According to r²SCAN+rVV10, Cs2SiH2Br4 [P4/mmm] has a formation enthalpy of -1.13 eV per atom.
At the DFT (r2SCAN) level, Cu4MnTe4 [I-42m] shows a mass density of 6.46 g/cm³, a signed distance to the hull of all other phases (positive above) of 15 meV per atom, a cohesive energy of 3.28 eV per atom and a density of states at the Fermi energy of 0.47 per eV per atom.
At the DFT (r2SCAN) level, silver chromium diselenide (AgCrSe2) [P6_3mc, No. 186] shows a mass density of 6.22 g/cm³, a signed distance to the hull of all other phases (positive above) of 17 meV per atom and a cohesive energy of 3.42 eV per atom.
According to DFT (r2SCAN), TaMoC [P31m] has a magnetic moment per atom of 0.00 μB per atom.